Computed values

We ran r2SCAN on the La-Mg-Ir-Ga compound LaMgIr2Ga2 in P-3m1 and found that its lanthanum 5d density of states at the Fermi energy per eV per lanthanum atom is 0.26, its lanthanum 4f density of states at the Fermi energy per eV per lanthanum atom is 0.060, its iridium 5d density of states at the Fermi energy per eV per iridium atom is 0.32, its gallium 4s density of states at the Fermi energy per eV per gallium atom is 0.039 and its gallium 4p density of states at the Fermi energy per eV per gallium atom is 0.34. When silver tin chloride (AgSn3Cl7) in P21 is calculated with r²SCAN+rVV10, the average Bader volume per Ag atom is 19.6 Å3, the average Bader volume per Sn atom is 26.0 Å3 and the average Bader volume per Cl atom is 30.2 Å3. When the La-Mg-Pt-Al compound LaMgPt2Al in I-4m2 is calculated with r2SCAN, the wavelength of the dip in R(λ) is 450 nm and the dip reflectivity R_dip is 36 %. We ran r2SCAN on the Nd-Mn-Al compound NdMn4Al8 in I4/mmm (remark: metallic, and in good metals electrons carry most of the heat) and found that its ratio of bulk to shear moduli (K/G) is 1.19, its longitudinal sound velocity is 6.48 km s⁻¹, its transverse sound velocity is 4.08 km s⁻¹, its average acoustic velocity is 4.49 km s⁻¹, its Debye characteristic temperature is 532 K and its κph,min is 1.3 W m⁻¹ K⁻¹.